Simulation summary

bare RuAl(110), intact adsorbed CoCp(CO)2, coverage 1.00 per nm² by r²SCAN on r²SCAN+rVV10 geometries => work function with the adsorbate 4.23 eV
(0001) face of ruthenium with 25% of its hcp hollows filled by oxygen in a 2×2 superstructure, reacted AlH3(NMe3) (split into C3H11AlN (on O and Ru) and H (on Ru)), areal coverage of 0.99 per square nanometer by r²SCAN on r²SCAN+rVV10 geometries (remark: other products may be lower) => work function with the adsorbate 3.23 eV
uncovered (111) face of copper, reacted O3 (split into O2 (on Cu) and O (on Cu)), areal coverage of 1.14 per square nanometer by r²SCAN on r²SCAN+rVV10 geometries (remark: other products may be lower) => work function with the adsorbate 5.58 eV
uncovered (110) face of molybdenum, intact adsorbed acetylacetone (enol), areal coverage of 0.89 per square nanometer by r²SCAN on r²SCAN+rVV10 geometries => work function with the adsorbate 3.71 eV
bare NiSi(010), in the setting Pnma, whose b is the shortest axis, reacted SiMeCl3 (split into CH3Cl2Si (on Ni and Si) and Cl (on Si)), coverage 0.89 per nm² by r²SCAN on r²SCAN+rVV10 geometries (remark: the thin slab distorts; the surface is metastable, as it has a lower form; other products may be lower) => work function with the adsorbate 4.61 eV
bare CoSi2(111), ending in a Si-Co-Si trilayer, adsorbed atomic Cl, coverage 0.91 per nm² by r²SCAN on r²SCAN+rVV10 geometries => work function with the adsorbate 5.19 eV
pristine (001) facet of C54-type TiSi2, reacted AlCl3 (inserted into a surface bond), areal coverage of 0.64 per square nanometer by r²SCAN on r²SCAN+rVV10 geometries (remark: the thin slab distorts; the surface is metastable, as it has a lower form; other products may be lower) => work function with the adsorbate 4.27 eV
uncovered (111) face of iridium, adsorbed product of the step Pt(MeCp)Me3 → Pt(MeCp)Me2* + Me*, areal coverage of 0.98 per square nanometer by r²SCAN on r²SCAN+rVV10 geometries (remark: the product may have lower forms) => work function with the adsorbate 4.20 eV
bare TiN(100), intact adsorbed HfCp(NMe2)3, coverage 0.86 per nm² by r²SCAN on r²SCAN+rVV10 geometries => work function with the adsorbate 2.41 eV
bare Al(111), intact adsorbed H2O, coverage 0.91 per nm² by r²SCAN on r²SCAN+rVV10 geometries => work function with the adsorbate 3.56 eV
uncovered (111) face of rhodium, reacted RuO4 (split into O3Ru (on Rh) and O (on Rh)), areal coverage of 1.01 per square nanometer by r²SCAN on r²SCAN+rVV10 geometries (remark: other products may be lower) => work function with the adsorbate 5.70 eV
clean NiAl(110), intact adsorbed Co(CO)3(NO), areal coverage of 1.08 per square nanometer by r²SCAN on r²SCAN+rVV10 geometries => work function with the adsorbate 5.30 eV